Calculated properties

When the (0 1 0) facet of GeNiPtSi (P21/m) (thickness t = 7.2 Å) is calculated with r2SCAN meta-GGA, the work function Φ is 4.81 eV.

When a neutral Ca-site vacancy (V_Ca) in calcium monosulfide (R-3m) (biaxial ε_∥ = +1.2% on (111), 32 atoms/cell) is calculated with GGA-PBE (remark: doubtful: the moment doesn't fit the electron count, so bands are partly filled on this k-mesh), the total magnetization of the cell is 1.458 μ_B and the largest on-site spin moment is 0.097 μ_B.

We ran HSE06 hybrid DFT on a nanosheet of P-copper tungsten sulfide (4 ML) and found that its conduction band minimum below the vacuum level is 4.18 eV.

When C2N2Nb3Ti (P-6m2) is calculated with r2SCAN meta-GGA (remark: without LO-TO splitting), the highest phonon wavenumber at q = 0 (without LO–TO splitting) is 721 1/cm.